Simulation summary

rhombohedral In₄Ga₃Sb₇ in R3, S on the Sb site (site 2 of 3), 1 in 14
functional: HSE06
remark: doubtful
ΔE_sub: 0.41 eV